Calculated properties

orthorhombic HfTa14Nb (space group Cmmm, No. 65) by DFT (r2SCAN) -> colour CIELAB (L*) 70, colour CIELAB (a*) 17, colour CIELAB (b*) 0.00, colour CIELAB (C*) 17
Sr2Sn3Ge (space group Imm2) by DFT (r2SCAN) -> colour CIELAB (L*) 73, colour CIELAB (a*) -4, colour CIELAB (b*) -3, colour CIELAB (C*) 5
orthorhombic La3SnO6 (space group Cmc21, No. 36) by DFT (r2SCAN) -> colour CIELAB (L*) 39, colour CIELAB (a*) 3, colour CIELAB (b*) -6, colour CIELAB (C*) 7
double perovskite Ba2LuIrO6 by DFT (r2SCAN) -> colour CIELAB (L*) 54, colour CIELAB (a*) -10, colour CIELAB (b*) -2, colour CIELAB (C*) 10
Pd2Pt2Au3 (space group C2/m) by DFT (r2SCAN) -> colour CIELAB (L*) 85, colour CIELAB (a*) 1, colour CIELAB (b*) 5, colour CIELAB (C*) 5
tetragonal FeNiPd (space group I4mm, No. 107) by DFT (r2SCAN) -> colour CIELAB (L*) 84, colour CIELAB (a*) 0.00, colour CIELAB (b*) 2, colour CIELAB (C*) 2
tetragonal Y2RhSi2 (space group P4/mbm, No. 127) by DFT (r2SCAN) -> colour CIELAB (L*) 74, colour CIELAB (a*) -1, colour CIELAB (b*) -2, colour CIELAB (C*) 2
hexagonal Cu13Zn3 (space group P-6m2, No. 187) by DFT (r2SCAN) -> colour CIELAB (L*) 90, colour CIELAB (a*) 1, colour CIELAB (b*) 9, colour CIELAB (C*) 10
monoclinic NiCu2Al2 (space group C2/c, No. 15) by DFT (r2SCAN) -> colour CIELAB (L*) 74, colour CIELAB (a*) -2, colour CIELAB (b*) -4, colour CIELAB (C*) 5
Mo2Co3Ir3 (space group P-6m2) by DFT (r2SCAN) -> colour CIELAB (L*) 85, colour CIELAB (a*) -1, colour CIELAB (b*) -1, colour CIELAB (C*) 1
tetragonal Ba5Rh2Ag (space group I4/mcm, No. 140) by DFT (r2SCAN) -> colour CIELAB (L*) 77, colour CIELAB (a*) 3, colour CIELAB (b*) -2, colour CIELAB (C*) 4
orthorhombic MoSi2 (space group Pnma, No. 62) by DFT (r2SCAN) -> colour CIELAB (L*) 73, colour CIELAB (a*) -1, colour CIELAB (b*) -4, colour CIELAB (C*) 4